r2SCAN meta-GGA predicts that the (110) surface of V8Al [I4/mmm] (18.9 Å film) has a calculated bandgap of 0.0 eV. PBEsol+DMFT gives MgCrAlO4 spinel [Imma, No. 74] a calculated bandgap of 0.9 eV. HSE12s predicts that an atomically thin sheet of AsSe2 [C2/m, No. 12] (5 layers) has a calculated bandgap of 1.2 eV. HISS+SOC predicts that Ta2SnO6 [C2/m] has a calculated bandgap of 3.8 eV. HSE06 hybrid DFT predicts that Zr2NbVN4 [P1] has a calculated bandgap of 0.0 eV. DFT-LDA gives the (10-10) surface of MgSc2SnO6 [P-3m1] (8.7 Å film) a calculated bandgap of 1.4 eV. DFT (PBEsol) gives ScTi2Fe3 [P4/mmm, No. 123] a calculated bandgap of 0.0 eV. rVV10 gives the (110) facet of Zr4CN3 [P4/mmm, No. 123] (6.9 Å film) a calculated bandgap of 0.0 eV. Measurements on LaAlO3 (phase not stated) find a band gap of 5.8 eV. HSE06 hybrid DFT predicts that LaAlO3 [Imma, No. 74] has a calculated bandgap of 5.1 eV. r2SCAN meta-GGA gives an atomically thin sheet of tetragonal H4NBr (1 layer) a calculated bandgap of 5.5 eV. HSE06 hybrid DFT predicts that the (11-20) facet of CaNiO3 [R-3c, No. 167] (5.3 Å film) has a calculated bandgap of 1.3 eV. r2SCAN meta-GGA predicts that Mg2Zn2S3Se [P4/mmm] has a calculated bandgap of 0.0 eV. HSE06@PBE gives a sheet of HfZrSSe3 [Cm] (2 layers) a calculated bandgap of 1.3 eV. r2SCAN meta-GGA predicts that the (100) facet of GdPt2Ge2 [P4/nmm, No. 129] (4.3 Å film) has a calculated bandgap of 0.0 eV. DFT-LDA predicts that Cu2HgGeTe2S2 [Pmn2_1, No. 31] has a calculated bandgap of 0.0 eV. HSE06 hybrid DFT gives the (110) facet of Ag3Cu7 [P4/mmm, No. 123] (4.0 Å film) a calculated bandgap of 0.0 eV. HSE06 hybrid DFT predicts that the (0001) facet of Ir2CoAl4 [R-3m, No. 166] (6.6 Å film) has a calculated bandgap of 0.0 eV. HISS gives the (100) facet of SrAg2GaSi [I4mm, No. 107] (6.7 Å film) a calculated bandgap of 0.0 eV. In the lab, Bi2O3 (phase not stated) shows a band gap of 2.8 eV (300 K, direct). DFT (PBEsol) gives Bi2O3 [Pbcn, No. 60] a calculated bandgap of 2.0 eV. HSE12 gives the (10-10) facet of ScPtSn [P6_3mc, No. 186] (7.8 Å film) a calculated bandgap of 0.0 eV. PBEsol+DMFT gives CoCuInSb [Pmn2_1, No. 31] a calculated bandgap of 0.0 eV. HSE06+D3(BJ) predicts that La4MoSeS2Te8 [Cm] has a calculated bandgap of 0.0 eV. r2SCAN meta-GGA gives ZrMoO5 [C2/c] a calculated bandgap of 2.5 eV. DFT (PBEsol) gives Zn2Cd3STe4 [Cm, No. 8] (remark: doubtful: it relaxed to a cell whose proportions differ from the given one's by over 8%) a calculated bandgap of 0.6 eV. TASK predicts that the (100) facet of In4AlN5 [I-4m2, No. 119] (5.1 Å film) (remark: doubtful: the cells may differ in a second way, such as a distortion that only some of them made, so their differences needn't come from the stated change) has a calculated bandgap of 1.2 eV. GW (G0W0 from r2SCAN) predicts that CsHSe [P21/m] has a calculated bandgap of 4.9 eV. Experimentally, WS2 (P63/mmc) has a band gap of 1.35 eV (indirect). DD-r2SCANH+SOC predicts that tungstenite (WS2) [P6_3/mmc, No. 194] has a calculated bandgap of 1.5 eV. DFT (PBEsol) predicts that Ti9In2GaN3 [P-3m1, No. 164] has a calculated bandgap of 0.0 eV. DFT-LDA predicts that Y4TeS3 [Cmmm, No. 65] has a calculated bandgap of 0.0 eV. BEEF-vdW predicts that Ag2Pt3Cu3 [R-3m, No. 166] has a calculated bandgap of 0.0 eV. HSE06 hybrid DFT gives the (110) facet of Hf4CN3 [P4/mmm, No. 123] (11.3 Å film) a calculated bandgap of 0.0 eV. r2SCAN meta-GGA predicts that the (001) facet of FeNi3P2 [C2/c, No. 15] (10.3 Å film) (remark: doubtful) has a calculated bandgap of 0.0 eV.